Computed values

Formula  Space group  Case  Functional  Calculated band gap Eg [eV]
Pd3Bi  I4/mmm  -  WC  0.00
orthorhombic Mg4SSe2Te  C222, No. 21  -0.8% uniaxial strain along [001]  HSE06  3.19